Simulation summary

LDA gives Ba4Cl5F3 [P-43m] (remark: doubtful: the cell and its end members may not have kept one structure) an energy of mixing from BaF2 and BaCl2 in the Fm-3m structure of 162.6 meV/atom.